DFT results

TlInSiSe$_{4}$ (space group I$\bar{4}$) / r2SCAN+rVV10 / net moment 0.00 μB/atom
Cu2Ga2Te3S (space group Pc) / r2SCAN+rVV10 / net moment 0.00 μB/atom
ThPtAu (space group P-6m2) / PBE / net moment 0.00 μB/atom
Cd$_{2}$SeCl$_{2}$ (space group I$\bar{4}$m2) / r2SCAN+D4 / net moment 0.00 μB/atom
LaYbInH$_{2}$ (space group I4mm) / r²SCAN / net moment 0.00 μB/atom
K$_{5}$HfTe$_{3}$Cl$_{3}$ (space group P2$_{1}$/m) / r2SCAN+rVV10 / net moment 0.00 μB/atom
Y2PaNH4 (space group R3m) / r²SCAN / net moment 0.00 μB/atom
Th$_{4}$Re$_{3}$Tc$_{3}$Al$_{2}$ (space group P$\bar{6}$m2) / r²SCAN / net moment 0.00 μB/atom
RbPtTl (space group P4/nmm) / r²SCAN / net moment 0.00 μB/atom
BaRh$_{2}$Si$_{2}$ (space group I4/mmm) / r²SCAN / net moment 0.00 μB/atom
Ba$_{3}$ZrO$_{5}$ (space group Amm2) / r²SCAN / net moment 0.00 μB/atom
LiLaAl$_{2}$ (space group Fm$\bar{3}$m) / r²SCAN / net moment 0.00 μB/atom
BeCH$_{4}$Br$_{2}$ (space group Ama2) / r2SCAN+D3 / net moment 0.00 μB/atom
ThPa$_{3}$Co$_{4}$Sn$_{4}$ (space group I$\bar{4}$2m) / PBEsol / net moment 0.00 μB/atom
Nb$_{3}$Si$_{2}$ (space group P4/mbm) / r2SCAN+rVV10 / net moment 0.00 μB/atom
CuIn$_{3}$ (space group Cmcm) / r²SCAN / net moment 0.00 μB/atom
RuBe$_{3}$ (space group Pm$\bar{3}$m) / PBE / net moment 0.00 μB/atom
NaCaPt$_{2}$P$_{2}$ (space group P$\bar{3}$m1) / PBE / net moment 0.00 μB/atom
BaIr$_{2}$Si$_{2}$ (space group I4/mmm) / PBEsol / net moment 0.00 μB/atom
YGaS$_{3}$ (space group R3m) / r2SCAN+rVV10 / net moment 0.00 μB/atom
Re$_{3}$BeAlSi$_{4}$ (space group Imm2) / r²SCAN / net moment 0.00 μB/atom
Au$_{3}$TlPbSb$_{2}$ (space group R$\bar{3}$m) / r²SCAN / net moment 0.00 μB/atom
ThU$_{3}$B$_{8}$ (space group P6/mmm) / r²SCAN (remark: the magnetic order is undecided) / net moment 0.00 μB/atom
NaInO (space group Cmcm) / r²SCAN / net moment 0.00 μB/atom
SrAu$_{2}$Al (space group P6$_{3}$/mmc) / r2SCAN+rVV10 / net moment 0.00 μB/atom
K$_{2}$SbTe$_{3}$ (space group P4/nmm) / r2SCAN+rVV10 / net moment 0.00 μB/atom
1T-Nb$_{2}$CS$_{2}$ / r²SCAN / net moment 0.00 μB/atom
zinc hexafluorogermanate (space group R$\bar{3}$) / r²SCAN / net moment 0.00 μB/atom
SrNb$_{2}$V$_{2}$O$_{11}$ (space group Cm) / r²SCAN / net moment 0.00 μB/atom
CsNbSeBr$_{4}$ (space group C2) / r²SCAN / net moment 0.00 μB/atom
AgIn$_{2}$S$_{3}$Cl (space group Imm2) / r²SCAN / net moment 0.00 μB/atom
Cs$_{4}$Th$_{3}$O$_{8}$ (space group R$\bar{3}$m) / r²SCAN / net moment 0.00 μB/atom